Formula	Symmetry	System	Theory	Remark	Result
the gas-phase dissociative electron attachment e⁻ + RuCpMe(CO)2 → RuCp(CO)2 + CH3⁻	-	-	r2SCAN-D4//ωB97X-D3(BJ)	not checked against measurements	thermochemical threshold energy at 0 K 2.30 eV
cristobalite-like GeSe2	I-42d	La substitutional on Ge, using elemental reference phases for the atomic chemical potentials	r2SCAN+rVV10 with HSE06 band edges	not converged with the cell's size; not checked against measurements	formation energy with Fermi level in mid gap -2.77 eV; most stable charge with Fermi level in mid gap -1 e